Simulation summary

HSE06 on HSE06+D3(BJ) geometries run on h-BN on monolayer WSe2, Se atom (bonded to 3 W at 2.52 Å; 1.6 Å into the monolayer WSe2 from the interface) in a stack (remark: one small model of the interface) finished: Se IAO charge (ground state) = -0.15 e